amorphous phase of InGaZnO$_4$ (3 K/ps quench), Ga atom (neighbours O at 1.82, 1.82 and 1.85 Å; nearest metal Ga at 2.90 Å; 2.4 Å from the defect) at an O vacancy holding one H (charge 0; as H on metal; the missing O was bonded to 1 In, 1 Ga and 1 Zn; nearest metals Zn at 1.7 Å, In at 2.0 Å, Ga at 2.4 Å, Ga at 3.4 Å and Ga at 3.6 Å) by HSE06 on r²SCAN geometries (remark: not checked against measurements; a learned potential made the glass; this method's Ga and In couplings were 30 to 70% too small in two measured radicals; the isotropic part lacks core polarization; this form is never the stable one in HSE06) -> ⁶⁹Ga isotropic HFC constant 735 MHz, gallium-69 principal hyperfine value of least magnitude 684 MHz, principal value of A(⁶⁹Ga) with the second-largest magnitude 691 MHz, largest-magnitude ⁶⁹Ga A-tensor principal component 829 MHz
amorphous Ga2O3, Ga atom (neighbours O at 1.83, 1.91, 1.91, 1.92 and 2.15 Å; nearest metal Ga at 2.96 Å; 4.05 Å from the defect) at an O vacancy (charge +1; the missing O was bonded to 3 Ga; nearest metals Ga at 1.7 Å, Ga at 2.0 Å, Ga at 2.3 Å, Ga at 3.1 Å and Ga at 3.2 Å) by HSE06 on r²SCAN geometries (remark: not checked against measurements; a learned potential made the glass; this method's Ga and In couplings were 30 to 70% too small in two measured radicals; the isotropic part lacks core polarization; this form is never the stable one in HSE06) -> ⁶⁹Ga isotropic HFC constant 34.9 MHz, gallium-69 principal hyperfine value of least magnitude 33.6 MHz, principal value of A(⁶⁹Ga) with the second-largest magnitude 33.7 MHz, largest-magnitude ⁶⁹Ga A-tensor principal component 37.5 MHz